Computed values

Formula	Symmetry	Functional	DOS within ~0.2 eV of E_F [states/eV per atom]
monoclinic Cu₂GaAlO₂Se₂	No. 5	DFT (r2SCAN)	0.029